Simulation summary

compound & system & theory & remark & defect-induced ΔE_B(Hf 4f) (initial state, one atom 3.3 Å from the defect center, lower of 2 distinct values there) [eV] & defect-induced Hf 4f core-level binding energy shift (initial-state approximation, single atom at 3.3 Å from the defect centre, higher-valued of 2 groups there) [eV] & initial-state contribution to the defect-induced W 4f binding-energy shift of an atom 3.3 Å from the defect's center [eV] & initial-state contribution to the defect-induced W 4f binding-energy shift of an atom 3.4 Å from the defect's center [eV] & initial-state contribution to the defect-induced W 4f binding-energy shift of an atom 3.5 Å from the defect's center [eV] & initial-state contribution to the defect-induced O 1s binding-energy shift of an atom 3.5 Å from the defect's center [eV] \\
\hline
metal-insulator-metal stack (monoclinic HfO2(010), W(110) electrodes, O excess of 5.6 atoms/nm²) & Al on Hf's site (3.0 Å into the monoclinic HfO2(010) from the electrode's outer plane; nearest its centre are Al at 0.0 Å, O at 1.9 Å and O at 1.9 Å) in a stack & PBEsol on r2SCAN geometries & atoms' shifts narrowly missed their lab check; one small model of the interface & -0.10 & 0.02 & 0.03 & 0.03 & -0.01 & -0.02 \\